rhombohedral LaLuO3 (R-3, No. 148) by HSE06 -> lattice constant a 5.899 Å, lattice constant c 15.51 Å, density 7.713 g/cm³, mean distance to the nearest neighbour 2.248 Å, shortest distance between two atoms 2.222 Å
alpha-Sr2VO4 (I4/mmm, No. 139), Cl substitutional on O (next to 1 V), 1 out of 20 by r²SCAN -> lattice constant a 3.837 Å, lattice constant c 12.94 Å, mean distance from the doped site to its nearest neighbour 2.625 Å, change in volume per atom 4.137 %
hexagonal LuCuSi (P63/mmc, No. 194), Y substitutional on Lu, 1 out of 8 by r²SCAN -> lattice constant a 4.068 Å, lattice constant c 7.335 Å, mean distance from the doped site to its 12 nearest neighbours 3.003 Å, change in volume per atom 0.923 %
tetragonal SnGeSi4 (I-4m2, No. 119) by HSE06 -> lattice constant a 3.995 Å, lattice constant c 17.05 Å, density 3.705 g/cm³, mean distance to the nearest neighbour 2.418 Å, shortest distance between two atoms other than H 2.383 Å